ZrTiAg (P4/nmm) / DFT-LDA (remark: doubtful: it includes the strain energy of another functional's geometry) / formation energy from the elements: -0.09 eV atom⁻¹
ordered Ca3Mg0.5Cd1.5Al (I4mm, tetragonal) / SevenNet-0 (machine-learned potential) / formation energy from the elements: -0.25 eV atom⁻¹
Cd2Al2S2Se3 (P-3m1, trigonal) / DFT-LDA / formation energy from the elements: -0.77 eV atom⁻¹
ordered In1.5Al0.5NP (Cm, monoclinic) / optB88-vdW (remark: doubtful: it includes the strain energy of another functional's geometry) / formation energy from the elements: -0.22 eV atom⁻¹
Ti2Ir3Ga (P4/mmm, tetragonal) / HSE06 hybrid DFT / formation energy from the elements: -0.86 eV atom⁻¹
Ca2PdO4 (Cmmm, orthorhombic) / WC / formation energy from the elements: -2.13 eV atom⁻¹
TiTaPdAl3 (Amm2, orthorhombic) / r2SCAN meta-GGA / formation energy from the elements: -0.50 eV atom⁻¹
Nb2VMn (Fm-3m, cubic) / RPA@PBEsol (remark: doubtful: it includes the strain energy of another functional's geometry) / formation energy from the elements: -0.05 eV atom⁻¹
KAlS2 (I-4m2) / RPA@r2SCAN / formation energy from the elements: -1.59 eV atom⁻¹
ScRhAu2 (P4/mmm) / r2SCAN meta-GGA / formation energy from the elements: -0.74 eV atom⁻¹
Rh2Sn3Pb (Fmm2, orthorhombic) / PET-OMat-S (machine-learned potential) / formation energy from the elements: -0.31 eV atom⁻¹
Pb3Ge11 (R3m) / DFT (PBEsol) / formation energy from the elements: 0.18 eV atom⁻¹